Calculated properties

BeAs2 in P21/c was studied in DFT-r2SCAN, where its a-axis lattice constant equals 8.645 Å, its b-axis length equals 7.289 Å and its lattice parameter c equals 7.536 Å.

monoclinic Al2CuYb in C2/m was studied in DFT-PBEsol, where its a-axis lattice constant equals 9.357 Å, its b-axis length equals 5.402 Å and its lattice parameter c equals 8.868 Å.

Within DFT-r2SCAN, orthorhombic In5AgLa6 in Cmmm is found to have an a-axis lattice constant of 5.570 Å, a b-axis length of 16.72 Å, a lattice parameter c of 7.904 Å, a D_calc of 6.835 g cm⁻³, a ⟨dNN⟩ of 3.381 Å and a shortest interatomic contact of 3.365 Å.

Substitutional carbon on the nitrogen site (C_{N}) (site 2 of 3) in triclinic Hf5ScN5 in P-1 (1 in 15) was studied in DFT-r2SCAN, where its a-axis lattice constant equals 4.530 Å, its b-axis length equals 5.540 Å, its lattice parameter c equals 6.394 Å, its mean distance between the dopant and its 6 nearest neighbours equals 2.256 Å and its relative change in volume per atom equals 0.573 %.